Simulation summary

An O atom (neighbours Zn at 1.99 Å (which has 3 O), Ga at 1.99 Å (5 O), Ga at 2.05 Å (5 O), In at 2.20 Å (6 O); 2.74 Å from the defect) at an O vacancy (charge 0; the missing O was bonded to 1 Ga and 2 Zn; nearest metals Ga at 1.5 Å, Zn at 1.7 Å, Zn at 1.9 Å, Ga at 2.7 Å and Ga at 2.7 Å) in amorphous InGaZnO4 generated with a cooling rate of 270 K/ps was studied in LAK on r²SCAN geometries (remark: such values missed their lab check; a learned potential made the glass; includes a lasting rearrangement of the glass), where its quadrupole coupling C_Q of ¹⁷O equals -1.24 MHz and its field-gradient asymmetry η equals 0.16.